r2SCAN meta-GGA run on Al diffusion along the Σ9 (221)[1-10] symmetric tilt grain boundary in fcc Rh (remark: this method missed its lab check) finished: relative energy of substitutional Al, referenced to the most stable Al state there = 0.00 eV, relative energy of the substitutional Al–vacancy pair on Rh sites, referenced to the most stable Al state there = 1.28 eV, relative stability of the Al interstitial/interstitialcy (energy above the lowest-energy Al state there) = 0.92 eV
PBEsol on HSE06 geometries run on h-boron nitride, pair made of N on the B site and N-site O, at the measured lattice, charge 0, spin 1/2, about Cs symmetry, nucleus: O with 2 B at 1.37 Å, part of the defect, 2.3 Å from the atom with the most spin finished: ¹⁷O hyperfine coupling (Axx + Ayy + Azz)/3 = -25.0 MHz, axial component of the ¹⁷O hyperfine tensor, (A∥ − A_iso)/2 = -4.82 MHz, ¹⁷O nuclear quadrupole coupling e²Qq/h = 5.66 MHz, Voronoi spin population of the atom = 0.029 electrons
PBEsol on HSE06 geometries run on monoclinic hafnium dioxide (#14), pair made of Hf-site Nb and a N interstitial defect, charge -1, spin 1/2, about C1 symmetry, nucleus: Hf with 7 O at 2.03 to 2.86 Å and 1 N at 2.18 Å, 3.53 Å from the atom with the most spin (remark: this charge is never the stable one) finished: Voronoi spin population of the atom = 0.014 electrons
LAK on r2SCAN geometries run on In-Ga-Zn oxide (amorphous, 5:1:3 metal atomic ratio), O atom (bonded to 1 In, 1 Ga and 1 Zn; 2.74 Å from the defect) at an O vacancy holding one H (charge -1; as H on metal; the missing O was bonded to 1 In, 1 Ga and 1 Zn; nearest metals Zn at 1.5 Å, In at 2.1 Å, Ga at 2.5 Å, Zn at 3.3 Å and Zn at 3.4 Å) (remark: such values missed their lab check; a learned potential made the glass; it may ionize in a larger cell; metals trap two of the electrons, and in HSE06 such forms are almost never as stable as charge +1) finished: ¹⁷O quadrupole coupling C_Q (eQV_zz/h) = 4.18 MHz